Calculated properties

β-Ti3Au [Pm-3n], Ru_Ti, 1/24 substitution by MACE-MPA-0 (machine-learned potential) -> ΔE_sub -0.4 eV
tetragonal Sc2Cu2Bi(101) surface [P4/mbm], film thickness 8.4 Å by hybrid DFT (HSE06) (remark: doubtful: it includes the strain energy of another functional's geometry) -> specific surface energy 1.3 J m⁻²
ZrTi2N4 [Cmcm] by SOGGA (remark: doubtful: it includes the strain energy of another functional's geometry) -> formation energy from the elements -1.7 eV/atom
hexagonal YPtP [P-6m2] by hybrid DFT (HSE06) -> density of states within about 0.4 eV of the Fermi energy 0.289 states/eV per atom
HfSeTe [Cm], sheet, 2 layers by rVV10 -> cleavage energy 0.4 J m⁻²
CaBi2S4, freestanding sheet by hybrid DFT (HSE06) -> lattice parameter a 4.029 Å, out-of-plane distance between the outermost atoms 9.843 Å
monoclinic CaOBr [C2/m], neutral H_i, 24-atom supercell by HSE06+D3(BJ) -> calculated largest energy gap near the Fermi level 4.836 eV, calculated gap between the highest occupied and lowest unoccupied levels 0.000 eV, net μ_spin per cell 1 μB, largest on-site spin moment 0.149 μB
hexagonal Hf2GeN [P6_3/mmc], O_N, 1/8 substitution by DFT (PBEsol) -> ΔE_sub -0.5 eV